DFT results

Crystal & Symmetry & Method & Result \\
\hline
KBiN2 & Fd-3m & r²SCAN+rVV10 & density of states within about 0.2 eV of the Fermi level 0.724 states/eV per atom \\
KNiO6I & P312 & r2SCAN meta-GGA & onset of strong absorption (10 per μm) 1.936 eV; refractive index at 589 nm 3.112; extinction coefficient at 193 nm 0.631 \\
Re3Ir & Pm-3m & r²SCAN+SOC & density of states within about 0.2 eV of the Fermi level 0.682 states/eV per atom \\
C25H23NS & C2 & DD-r²SCANH & computed smallest direct gap 3.786 eV \\